First-principles data

r2SCAN+rVV10 predicts that the etch step F(g) → F (on the site's own Si), with the surface's Si-Si (the named bond) parted (the first reaction of F• near the Si-Si back bond of (*Si)2SiCl2; once the site has reacted with 1 Cl2) on Cl-terminated Si(100)-(2×1), one Cl per dimer atom (1.18 nm² surface cell) (remark: includes the strain of a crowded layer) has a change in zero-point energy on adsorption, before reaction of 0.01 eV.